Calculated properties

| compound | space group | functional | remark | result |
|---|---|---|---|---|
| Pb₂VI₆ | No. 12 | rVV10 | - | reciprocal of the direction-averaged inverse hole effective mass 1.285 m_0; Voigt–Reuss–Hill shear modulus 6.88 GPa; isotropic Young's modulus in the Voigt–Reuss–Hill (VRH) scheme 18.26 GPa; largest atomic spin magnetic moment 2.762 μB; ν_VRH 0.327 |
| Fr₅HCl₄ | No. 87 | mBEEF | doubtful | reciprocal of the direction-averaged inverse hole effective mass 2.875 m_0 |
| YLiOSe | No. 160 | r2SCAN | doubtful | reciprocal of the direction-averaged inverse hole effective mass 0.559 m_0 |
| MoLiNa₂F₆ | No. 225 | MS0 | doubtful | reciprocal of the direction-averaged inverse hole effective mass 5.365 m_0 |
| Cd₃SrC₄N₈ | No. 166 | mBJ | doubtful | reciprocal of the direction-averaged inverse hole effective mass 0.941 m_0 |
| Rb2Cd2SnTe4 | C2/m | PBEsol | - | reciprocal of the direction-averaged inverse hole effective mass 0.657 m_0; Voigt–Reuss–Hill shear modulus 11.83 GPa; isotropic Young's modulus in the Voigt–Reuss–Hill (VRH) scheme 29.91 GPa; ν_VRH 0.265; longitudinal sound velocity vl (polycrystalline) 2.621 km s⁻¹ |
| Sn₃Ba₄O₁₀ | No. 139 | r2SCAN | doubtful | reciprocal of the direction-averaged inverse hole effective mass 1.434 m_0 |
| MgNa₂GeTe₄ | No. 82 | r2SCAN | doubtful: it relaxed to a cell whose proportions differ from the given one's by over 8% | reciprocal of the direction-averaged inverse hole effective mass 0.512 m_0; Voigt–Reuss–Hill shear modulus 4.67 GPa; isotropic Young's modulus in the Voigt–Reuss–Hill (VRH) scheme 12.94 GPa; elastic stiffness constant C11 40.51 GPa; elastic stiffness constant C12 18.42 GPa |